HSE06 on r2SCAN geometries gives an O atom (bonded to 1 In and 3 Zn at 1.94 to 2.22 Å) in a-InGaZnO (In:Ga:Zn = 1:1:2) (defect-free, melt-quenched sample 1) (remark: such values missed their lab check; a learned potential made the glass) a quadrupole coupling C_Q of ¹⁷O of -1.57 MHz.
DFT-r2SCAN gives an O atom (bonded to 1 In and 2 Ga at 1.84 to 2.32 Å) in amorphous In-Ga oxide (In:Ga = 1:1) (defect-free, quenched sample 3) (remark: such values missed their lab check; a learned potential made the glass) a quadrupole coupling C_Q of ¹⁷O of 5.30 MHz and a field-gradient asymmetry η of 0.13.
DFT-r2SCAN gives an O atom (bonded to 1 In, 1 Ga and 1 Zn; 3.18 Å from the defect) at an O vacancy (charge 0; the missing O was bonded to 3 In and 1 Zn; nearest metals In at 1.3 Å, In at 2.1 Å, Zn at 2.2 Å, In at 2.9 Å and Ga at 3.0 Å) in amorphous-phase InGaZnO₄ (remark: such values missed their lab check; a learned potential made the glass) a quadrupole coupling C_Q of ¹⁷O of 4.76 MHz and a field-gradient asymmetry η of 0.39.
HSE06 on r2SCAN geometries gives an O atom (bonded to 2 In and 1 Ga at 1.86 to 2.13 Å) in a-InGaZnO (In:Ga:Zn = 4:1:1) (defect-free, melt-quenched sample 1) (remark: such values missed their lab check; a learned potential made the glass) a quadrupole coupling C_Q of ¹⁷O of 3.48 MHz.
r2SCAN with semicore states gives an O atom (bonded to 3 Ga at 1.85 to 1.97 Å) (the higher in coupling of 2 such) in amorphous Ga-Zn oxide (Ga:Zn = 5:1) (defect-free, quenched sample 2) (remark: such values missed their lab check; a learned potential made the glass) a quadrupole coupling C_Q of ¹⁷O of 6.04 MHz.
HSE06 on r2SCAN geometries predicts that an O atom (bonded to 1 Ga and 3 Zn at 1.85 to 2.08 Å) in amorphous In-Ga-Zn oxide (In:Ga:Zn = 2:1:2) (defect-free, quenched sample 3) (remark: such values missed their lab check; a learned potential made the glass) has a quadrupole coupling C_Q of ¹⁷O of -2.93 MHz.
DFT-r2SCAN predicts that an O atom (bonded to 2 In and 1 Ga; 3.20 Å from the defect) at interstitial H (charge +1; as a hydroxyl; nearest metals In at 2.6 Å, Ga at 2.6 Å, In at 2.6 Å, Ga at 2.6 Å and In at 2.9 Å) in a-InGaZnO (In:Ga:Zn = 2:1:1) (remark: such values missed their lab check; a learned potential made the glass; includes a lasting rearrangement of the glass) has a quadrupole coupling C_Q of ¹⁷O of 5.39 MHz and a field-gradient asymmetry η of 0.72.
LAK on r2SCAN geometries predicts that an O atom (bonded to 2 In and 2 Zn; 3.43 Å from the defect) at an O vacancy (charge +2; the missing O was bonded to 2 In and 1 Zn; nearest metals Zn at 2.2 Å, In at 2.3 Å, In at 2.7 Å, Zn at 3.2 Å and In at 3.3 Å) in a-InGaZnO (In:Ga:Zn = 5:1:3) (remark: such values missed their lab check; a learned potential made the glass; the sign means little, as η is near 1) has a quadrupole coupling C_Q of ¹⁷O of -1.87 MHz.
DFT-r2SCAN predicts that an O atom (bonded to 2 In, 1 Ga and 1 Zn at 1.99 to 2.15 Å) in a-InGaZnO (In:Ga:Zn = 4:2:3) (defect-free, melt-quenched sample 4) (remark: such values missed their lab check; a learned potential made the glass) has a quadrupole coupling C_Q of ¹⁷O of -1.66 MHz and a field-gradient asymmetry η of 0.40.
HSE06 on r2SCAN geometries predicts that an O atom (bonded to 3 Ga; 2.71 Å from the defect) at an O vacancy holding two H (charge +2; as one H on metal and a hydroxyl; the missing O was bonded to 2 Ga and 1 Zn; nearest metals Ga at 1.9 Å, Ga at 2.0 Å, Zn at 2.9 Å, Ga at 3.3 Å and Ga at 3.3 Å) in a-InGaZnO (In:Ga:Zn = 1:3:2) (remark: such values missed their lab check; a learned potential made the glass) has a quadrupole coupling C_Q of ¹⁷O of 6.39 MHz.
LAK on r2SCAN geometries gives an O atom (neighbours Ga at 1.78 Å (which has 4 O), Ga at 1.81 Å (4 O); 3.04 Å from the defect) at an O vacancy holding one H (charge -1; as H on metal; the missing O was bonded to 3 Ga; nearest metals Ga at 1.1 Å, Ga at 1.6 Å, Ga at 2.5 Å, Ga at 3.1 Å and Ga at 3.4 Å) in amorphous-phase Ga₂O₃ (remark: such values missed their lab check; a learned potential made the glass; metals trap two of the electrons, and in HSE06 such forms are almost never as stable as charge +1; the sign means little, as η is near 1) a quadrupole coupling C_Q of ¹⁷O of 4.94 MHz and a field-gradient asymmetry η of 0.94.
DFT-r2SCAN predicts that an O atom (bonded to 2 In and 1 Ga; 3.93 Å from the defect) at interstitial H (charge -1; as a hydroxyl; nearest metals Ga at 2.3 Å, In at 2.5 Å, In at 2.7 Å, In at 2.9 Å and Zn at 3.2 Å) in a-InGaZnO (In:Ga:Zn = 2:2:1) (remark: such values missed their lab check; a learned potential made the glass; metals trap two of the electrons, and in HSE06 such forms are almost never as stable as charge +1) has a quadrupole coupling C_Q of ¹⁷O of 4.59 MHz and a field-gradient asymmetry η of 0.52.
HSE06 on r2SCAN geometries gives an O atom (bonded to 2 In and 1 Ga; 3.16 Å from the defect) at an O vacancy (charge 0; the missing O was bonded to 4 In; nearest metals In at 1.8 Å, In at 2.2 Å, In at 2.3 Å, In at 2.4 Å and Ga at 3.6 Å) in amorphous indium gallium oxide with an atomic In:Ga ratio of 3:1 (remark: such values missed their lab check; a learned potential made the glass) a quadrupole coupling C_Q of ¹⁷O of 5.82 MHz.
HSE06 on r2SCAN geometries gives an O atom (of a hydroxyl; neighbours Ga at 1.91 Å (which has 5 O), Ga at 2.08 Å (5 O), In at 2.52 Å (6 O); H at 0.978 Å; 0.98 Å from the defect) at interstitial H (charge +1; as a hydroxyl; nearest metals Ga at 2.4 Å, In at 2.4 Å, Ga at 2.6 Å, Ga at 2.6 Å and In at 2.8 Å) in amorphous indium gallium oxide with an atomic In:Ga ratio of 2:1 (remark: such values missed their lab check; a learned potential made the glass; includes a lasting rearrangement of the glass; the sign means little, as η is near 1) a quadrupole coupling C_Q of ¹⁷O of -4.78 MHz and a field-gradient asymmetry η of 0.97.
HSE06 on r2SCAN geometries predicts that an O atom (bonded to 2 In and 1 Ga; 2.68 Å from the defect) at interstitial H (charge -1; as a hydroxyl; nearest metals Zn at 2.3 Å, Zn at 2.4 Å, Ga at 2.5 Å, In at 2.7 Å and In at 3.0 Å) in a-InGaZnO (In:Ga:Zn = 1:2:1) (remark: such values missed their lab check; a learned potential made the glass; metals trap two of the electrons, and in HSE06 such forms are almost never as stable as charge +1) has a quadrupole coupling C_Q of ¹⁷O of 4.64 MHz.
HSE06 on r2SCAN geometries predicts that an O atom (bonded to 2 Ga and 1 Zn; 2.96 Å from the defect) (the higher in coupling of 2 such) at an O vacancy holding one H (charge +1; as H on metal; the missing O was bonded to 1 Ga and 3 Zn; nearest metals Zn at 1.7 Å, Zn at 1.8 Å, Zn at 2.6 Å, Ga at 3.2 Å and Ga at 3.2 Å) in amorphous gallium zinc oxide with an atomic Ga:Zn ratio of 1:1 (remark: such values missed their lab check; a learned potential made the glass; includes a lasting rearrangement of the glass) has a quadrupole coupling C_Q of ¹⁷O of 5.49 MHz.